First-principles data

According to LAK on r2SCAN geometries, a Zn atom (bonded to 4 O; 3.36 Å from the defect) at an O vacancy holding one H (charge -1; as H on metal; the missing O was bonded to 1 Ga and 2 Zn; nearest metals Ga at 1.8 Å, Zn at 2.1 Å, In at 2.5 Å, Zn at 3.0 Å and Zn at 3.4 Å) in amorphous InGaZnO$_{4}$ (remark: such values missed their lab check; a learned potential made the glass; metals trap two of the electrons, and in HSE06 such forms are almost never as stable as charge +1; includes a lasting rearrangement of the glass) has a C_Q (e²qQ/h) of ⁶⁷Zn of -21.8 MHz.

At the HSE06 on r2SCAN geometries level, a Zn atom (bonded to 4 O; 3.45 Å from the defect) at an O vacancy holding one H (charge +1; as H on metal; the missing O was bonded to 4 Zn; nearest metals Zn at 2.0 Å, Zn at 2.0 Å, Zn at 2.0 Å, Zn at 3.0 Å and Zn at 3.4 Å) in amorphous phase of In-Ga-Zn-O with 1:1:4 cation stoichiometry (remark: such values missed their lab check; a learned potential made the glass; the sign means little, as η is near 1) shows a C_Q (e²qQ/h) of ⁶⁷Zn of -32.8 MHz.

According to LAK on r2SCAN geometries, a Zn atom (bonded to 4 O; 2.70 Å from the defect) at interstitial H (charge -1; as a hydroxyl; nearest metals In at 2.3 Å, Zn at 2.4 Å, Zn at 2.6 Å, In at 2.7 Å and Zn at 2.7 Å) in amorphous In-Zn oxide (In:Zn = 1:3) (remark: such values missed their lab check; a learned potential made the glass; it may ionize in a larger cell; metals trap two of the electrons, and in HSE06 such forms are almost never as stable as charge +1) has a C_Q (e²qQ/h) of ⁶⁷Zn of 26.2 MHz.

According to LAK on r2SCAN geometries, a Zn atom (bonded to 5 O; 2.40 Å from the defect) at interstitial H (charge +1; as a hydroxyl; nearest metals Zn at 2.2 Å, Zn at 2.4 Å, Zn at 2.4 Å, Ga at 2.6 Å and Zn at 2.8 Å) in amorphous phase of In-Ga-Zn-O with 1:3:6 cation stoichiometry (remark: such values missed their lab check; a learned potential made the glass; includes a lasting rearrangement of the glass) has a C_Q (e²qQ/h) of ⁶⁷Zn of 22.3 MHz.

At the HSE06 on r2SCAN geometries level, a Zn atom (bonded to 4 O at 1.95 to 1.98 Å) in amorphous phase of In-Ga-Zn-O with 2:2:1 cation stoichiometry (defect-free, quenched sample 5) (remark: such values missed their lab check; a learned potential made the glass) shows a C_Q (e²qQ/h) of ⁶⁷Zn of 11.7 MHz.

According to r²SCAN, a Zn atom (bonded to 4 O at 1.93 to 2.02 Å) in amorphous In-Ga-Zn oxide (In:Ga:Zn = 5:1:6) (defect-free, quenched sample 1) (remark: such values missed their lab check; a learned potential made the glass; the sign means little, as η is near 1) has a C_Q (e²qQ/h) of ⁶⁷Zn of -14.4 MHz and an asymmetry parameter of the nuclear quadrupole interaction of 0.93.

At the HSE06 on r2SCAN geometries level, a Zn atom (bonded to 4 O; 3.83 Å from the defect) at an O vacancy holding one H (charge +1; as H on metal; the missing O was bonded to 1 In, 1 Ga and 2 Zn; nearest metals Ga at 1.7 Å, Zn at 2.1 Å, Zn at 2.3 Å, In at 2.8 Å and Ga at 3.5 Å) in amorphous phase of In-Ga-Zn-O with 1:3:2 cation stoichiometry (remark: such values missed their lab check; a learned potential made the glass) shows a C_Q (e²qQ/h) of ⁶⁷Zn of 25.7 MHz.

At the r²SCAN level, a Zn atom (bonded to 4 O; to 5 O without the defect; 2.34 Å from the defect) at interstitial H (charge +1; as a hydroxyl; nearest metals Zn at 2.3 Å, Zn at 2.3 Å, Zn at 2.7 Å, Zn at 2.7 Å and Ga at 2.8 Å) in amorphous In-Ga-Zn oxide (In:Ga:Zn = 2:1:3) (remark: such values missed their lab check; a learned potential made the glass) shows a C_Q (e²qQ/h) of ⁶⁷Zn of 23.0 MHz and an asymmetry parameter of the nuclear quadrupole interaction of 0.65.

According to LAK on r2SCAN geometries, a Zn atom (bonded to 4 O; 2.72 Å from the defect) at interstitial H (charge -1; as H on metal; nearest metals Ga at 1.6 Å, Zn at 2.1 Å, Ga at 2.6 Å, Zn at 2.7 Å and Ga at 3.1 Å) in amorphous In-Ga-Zn oxide (In:Ga:Zn = 1:1:2) (remark: such values missed their lab check; a learned potential made the glass; usually not the lowest form at this charge) has a C_Q (e²qQ/h) of ⁶⁷Zn of 24.0 MHz.

At the LAK on r2SCAN geometries level, a Zn atom (bonded to 4 O; 2.72 Å from the defect) at interstitial H (charge -1; as a hydroxyl; nearest metals Zn at 2.4 Å, Zn at 2.4 Å, Zn at 2.6 Å, Zn at 2.6 Å and Zn at 2.7 Å) in amorphous GaZnO_x (Ga/Zn = 1/5) (remark: such values missed their lab check; a learned potential made the glass; metals trap two of the electrons, and in HSE06 such forms are almost never as stable as charge +1; includes a lasting rearrangement of the glass) shows a C_Q (e²qQ/h) of ⁶⁷Zn of 17.9 MHz.